Calculated properties

α-aluminium oxide (space group R-3c), H in an interstitial position neighboring H in an interstitial position, charge-state-specific ground-state geometry / DD-r2SCAN (remark: not checked against measurements) / algebraically smallest eigenvalue of P$_{ij}$, the elastic dipole tensor, in the 0 charge state (positive if the crystal expands) 5.8 eV / P$_2$ (q = 0), elastic dipole tensor eigenvalue with P$_1$ ≤ P$_2$ ≤ P$_3$ (positive for expansion) 8.8 eV / P$_1$ in the 0 charge state (elastic dipole principal values ordered P$_1$ ≥ P$_2$ ≥ P$_3$, positive for dilatation of the crystal) 9.6 eV
monoclinic hafnium dioxide (space group P2$_1$/c), substitutional Rh on the Hf site, charge-state-specific ground-state geometry / DD-r2SCAN (remark: the supercell may bias an open shell's anisotropy; not checked against measurements) / algebraically smallest eigenvalue of P$_{ij}$, the elastic dipole tensor, in the 0 charge state (positive if the crystal expands) -10.5 eV / P$_2$ (q = 0), elastic dipole tensor eigenvalue with P$_1$ ≤ P$_2$ ≤ P$_3$ (positive for expansion) -2.3 eV / P$_1$ in the 0 charge state (elastic dipole principal values ordered P$_1$ ≥ P$_2$ ≥ P$_3$, positive for dilatation of the crystal) 0.0 eV
4H-SiC (space group P63mc), B on Si's site next to interstitial F, in its lowest form at each charge / r2SCAN meta-GGA (remark: the pair may not be bound; not checked against measurements) / lowest principal elastic dipole moment at charge -2 and E$_F$ = E$_v$ (positive sign: defect expands the lattice) 1.6 eV / intermediate principal value of the elastic dipole tensor (positive = expansive) for charge state -2, Fermi level at the VBM 1.8 eV / highest principal component of the elastic dipole tensor, P$_{max}$ (charge state -2, Fermi level at the valence band maximum, positive for expansion of the host) 11.1 eV
aluminium nitride (AlN), substitutional Ti on the Al site neighboring H in an interstitial position, charge-state-specific ground-state geometry / HSE06 hybrid DFT (remark: the pair may not be bound; not checked against measurements) / lowest principal elastic dipole moment at charge +2 and E$_F$ = E$_v$ (positive sign: defect expands the lattice) -0.8 eV / intermediate principal value of the elastic dipole tensor (positive = expansive) for charge state +2, Fermi level at the VBM 3.8 eV / highest principal component of the elastic dipole tensor, P$_{max}$ (charge state +2, Fermi level at the valence band maximum, positive for expansion of the host) 17.9 eV
β-trisilicon tetranitride, substitutional Ga on the Si site, charge-state-specific ground-state geometry / r2SCAN meta-GGA (remark: the supercell may bias an open shell's anisotropy; not checked against measurements) / algebraically smallest eigenvalue of P$_{ij}$, the elastic dipole tensor, in the 0 charge state (positive if the crystal expands) 7.6 eV / P$_2$ (q = 0), elastic dipole tensor eigenvalue with P$_1$ ≤ P$_2$ ≤ P$_3$ (positive for expansion) 10.0 eV / P$_1$ in the 0 charge state (elastic dipole principal values ordered P$_1$ ≥ P$_2$ ≥ P$_3$, positive for dilatation of the crystal) 13.8 eV